Simulation summary

VWS4, atomically thin sheet, +2.4% biaxial strain in its plane | PBE | calculated band gap 0.0 eV